Calculated properties

## LiYCu₂P₂ [P-3m1, no. 164]
r2SCAN+SOC results
remark: The undoped crystal's own electrons and holes change the coefficient by 10 μV/K or more up to 10²⁰ per cm³ at 300 K, up to 10²¹ at 600 K and up to 10²¹ at 900 K, and the second set's often at heavier doping and lower temperature too. Those values, of which some even have their sign reversed, hang on the overlap, and on giving electrons and holes the same relaxation time. r2SCAN can close a real gap. HSE06 gives these bands no gap
thermoelectric power of the undoped crystal parallel to the a axis at 300 K: 0 μV K⁻¹
thermoelectric power of the undoped crystal parallel to the a axis at 600 K: 2 μV K⁻¹
thermoelectric power of the undoped crystal parallel to the a axis at 900 K: 7 μV K⁻¹
intrinsic Scc(300 K): -21 μV K⁻¹
intrinsic Scc(600 K): -38 μV K⁻¹
intrinsic Scc(900 K): -46 μV K⁻¹

## KZnSb [P-6m2]
r2SCAN+rVV10 and r2SCAN results
remark: signs depend on the cell's orientation
piezoelectric strain constant d22: -2.6 pC/N